{"compound": "Hf3WCo2Ge3", "space_group": "Amm2, #38", "method": "PBEsol", "enthalpy of formation [eV per atom]": -0.62}
{"compound": "HfSTe", "space_group": "Aem2, #39", "method": "BEEF-vdW", "remark": "doubtful: it includes the strain energy of another functional's geometry", "enthalpy of formation [eV per atom]": -1.20}
{"compound": "Hf3S5Te", "space_group": "P3m1, #156", "method": "optB88-vdW", "remark": "doubtful: it includes the strain energy of another functional's geometry", "enthalpy of formation [eV per atom]": -1.70}
{"compound": "ordered Sn0.75Si0.25", "space_group": "I-42d, #122", "method": "MACE-MPA-0 (machine-learned potential)", "enthalpy of formation [eV per atom]": 0.18}
{"compound": "Ag3ZrF7", "space_group": "R3m, #160", "method": "r2SCAN", "enthalpy of formation [eV per atom]": -2.50}
{"compound": "Fe2Au6Li", "space_group": "C2/m", "method": "PBEsol", "enthalpy of formation [eV per atom]": 0.00}
{"compound": "In5N2As2Sb", "space_group": "Cm, #8", "method": "PBEsol", "enthalpy of formation [eV per atom]": 0.06}
{"compound": "Y5NbZn6", "space_group": "Immm, #71", "method": "PET-MAD-S 1.6 (machine-learned potential)", "enthalpy of formation [eV per atom]": -0.28}
{"compound": "Mn2Au4Ag3", "space_group": "C2/m, #12", "method": "PET-OMat-S (machine-learned potential)", "enthalpy of formation [eV per atom]": -0.05}
{"compound": "Sb2Se2S", "space_group": "R3m", "method": "r2SCAN+rVV10", "enthalpy of formation [eV per atom]": -0.27}
{"compound": "Al2B5N4As3", "space_group": "R3m, #160", "method": "rev-vdW-DF2", "enthalpy of formation [eV per atom]": -0.28}
{"compound": "NaBaCdSb", "space_group": "F-43m, #216", "method": "RPA@r2SCAN", "enthalpy of formation [eV per atom]": -0.63}
{"compound": "WP", "space_group": "P63/mmc", "method": "MS1", "enthalpy of formation [eV per atom]": 0.47}
{"compound": "Co3Al4", "space_group": "I4/mmm", "method": "PBEsol", "enthalpy of formation [eV per atom]": -0.33}
{"compound": "LiClF6", "space_group": "R-3, #148", "method": "r2SCAN", "enthalpy of formation [eV per atom]": -1.15}
{"compound": "Hg3ZnSe2Te2", "space_group": "R3m", "method": "PET-OMat-S (machine-learned potential)", "enthalpy of formation [eV per atom]": -0.24}